| crystal | symmetry | functional | adsorption energy E_ads of F at the r2SCAN level [eV] |
|---|---|---|---|
| Ru3TiO8(010) slab | Immm | DFT-r2SCAN | -0.28 |